First-principles data

- Mg3Zn2O5 (space group R-3m, rhombohedral), uniaxially strained by +1.5% along [0001]: PBEsol cell parameter a 2.991 Å, c-axis lattice parameter 37.08 Å, density 4.920 g/cm³, average nearest-neighbor distance ⟨dNN⟩ 2.115 Å, smallest first-neighbour distance of magnesium 2.105 Å, largest Mg–ligand distance in the first coordination shell 2.121 Å